Compound  System  Method  Remark  Result
a-Al2O3 with a surface OH coverage of 7.2 per nm²  reaction SiMe2(NMe2)2 → SiMe2(NMe2)* + NMe2* (with one of the surface's OH pulled off it and onto the Si in the product's settled form, so that the unit has no bond to the surface; SiMe2(NMe2)2 = bis(dimethylamino)dimethylsilane), 1.11 nm² cell, gas at 10 Pa  transition-state theory on r2SCAN+rVV10  this method missed its lab check on sticking probabilities; one patch of a glass that a learned potential made; other bonds change too; the saddle covers only part of the step; the slab has a lower form; with estimated vibrations  log10 of the forward prefactor in s⁻¹ at 250 °C, with the adsorbed state as the initial state 11.7; base-10 logarithm of the unimolecular rate constant from the adsorbed state in s⁻¹ at 250 °C -4.0
clean CoSi2(111) terminated by a Si-Co-Si trilayer  reaction [C6H5N]H* + Hf(NMe2)4 → [C6H5N]Hf(NMe2)3* + HNMe2 (Hf(NMe2)4 = tetrakis(dimethylamido)hafnium) at a full inhibitor layer of aniline (bound by aniline → C6H6N* + H*; 3.6 per nm²), 1.10 nm² cell, gas at 10 Pa  transition-state theory on rev-vdW-DF2//r2SCAN+rVV10  not checked against measurements; from a constrained structure, not a true saddle; with estimated vibrations  base-10 logarithm of the unimolecular rate constant from the adsorbed state in s⁻¹ at 250 °C -47.0
a-SiO2 with a surface OH coverage of 4.1 per nm²  tricarbonyl(trimethylenemethane)ruthenium adsorbed on a full inhibitor layer of benzoic acid (bound by PhCOOH + OH* → C7H5O2* + H2O; 3.4 per nm²), 1.45 nm² cell  optB88-vdW//r2SCAN+rVV10  not checked against measurements; one patch of a glass that a learned potential made; the slab has a lower form  molecular ΔE_ads (negative for binding) -0.79 eV
bare TiN(100)  reaction [C2H5S]* + MoCl5 → Cl* + [C2H5S]MoCl4* at a full inhibitor layer of diethyl disulfide (bound by Et2S2 → 2 C2H5S*; 2.8 per nm²), less one molecule per cell,, 1.78 nm² cell  optB88-vdW//r2SCAN+rVV10  not checked against measurements  energy of the separated products relative to the separated reactants -0.60 eV
amorphous HfO2 with 6.7 OH per nm²  reaction [C5H9O2]* + HfCl4 → Cl* + [C5H9O2]HfCl3* at a full inhibitor layer of pivalic acid (bound by tBuCOOH + OH* → C5H9O2* + H2O; 3.3 per nm²), 1.19 nm² cell  r2SCAN+rVV10  one patch of a glass that a learned potential made  partial charge of the reacting O atom at the transition state from Bader analysis -1.30 e; partial charge of the reacting Cl atom at the transition state from Bader analysis -0.67 e
bare W(110) surface  tetrakis(dimethylamido)hafnium adsorbed on a full inhibitor layer of dichlorodimethylsilane (bound by SiMe2Cl2 → SiC2H6* + 2 Cl*; 2.0 per nm²), 1.48 nm² cell  transition-state theory on rev-vdW-DF2//r2SCAN+rVV10  not checked against measurements; the inhibitors move aside, over an unknown barrier; with estimated vibrations  log10 of the molecular desorption rate constant in s⁻¹ at 150 °C 12.8
bare Ru(0001) surface  reaction C3H4F3S* → C3H3F3 + SH* at a full inhibitor layer of CF3C2H4SH (bound by CF3C2H4SH → C3H4SF3* + ½ H2; 5.7 per nm²), 1.57 nm² cell  r2SCAN+rVV10  -  H–S bond length of the newly formed bond in the product 1.37 Å
amorphous Si3N4 with 4.3 NH2 and 4.3 NH per nm², carrying the product of RuCpEt(CO)2 → RuC9H10O2* (with new covalent bonds)  reaction Ru(C5H5)Et(CO)2* + H2 → RuH(C5H5)(CO)2* + C2H6, 1.16 nm² cell, gas at 10 Pa  transition-state theory on optB88-vdW//r2SCAN+rVV10  not checked against measurements; a higher saddle may lie on the way; an approximate top, which may be no true saddle; its edge-sharing tetrahedra may be unusually reactive; one patch of a glass that a learned potential made; the adsorbed and transition states count from slightly different forms of the surface; the reference surface relaxed to a lower form; the slab has a lower form; with estimated vibrations  base-10 logarithm of the unimolecular rate constant from the adsorbed state in s⁻¹ at 250 °C -7.0
bare Cu(111)  reaction Ru(EtCp)2 → C14H17Ru* + H* (by C-H scission; Ru(EtCp)2 = bis(ethylcyclopentadienyl)ruthenium) at a full inhibitor layer of butanoic acid (bound by nPrCOOH → C4H7O2* + ½ H2; 6.1 per nm²), less one molecule per cell,, 1.48 nm² cell  r2SCAN+rVV10  not checked against measurements; the inhibitors move aside, over an unknown barrier  energy of the adsorbed products relative to the separated reactants 1.29 eV
native oxide of molybdenum, modeled as amorphous MoO3 with 4.1 OH per nm²  reaction [C6H5N]H* + Ru(EtCp)2 → [C6H5N]Ru(EtCp)* + EtCpH (Ru(EtCp)2 = bis(ethylcyclopentadienyl)ruthenium) at a full inhibitor layer of aniline (bound by aniline + OH* → C6H6N* + H2O; 2.7 per nm²), less one molecule per cell,, 1.46 nm² cell  rev-vdW-DF2//r2SCAN+rVV10  not checked against measurements; one patch of a glass that a learned potential made; other bonds change too  energy of the separated products relative to the separated reactants -0.12 eV